Simulation summary

compound	space group	case	theory	d_min(I–Ru), q = +3 [Å]	displacement of I from the lattice site in charge state +3 [Å]	d_min(I–Ru), q = +2 [Å]	displacement of I from the lattice site in charge state +2 [Å]	d_min(I–Ru), q = +1 [Å]	displacement of I from the lattice site in charge state +1 [Å]
FeSi-type ruthenium monosilicide	P213, cubic	substitutional I impurity at the Si site	HSE	2.45	0.04	2.46	0.01	2.47	0.02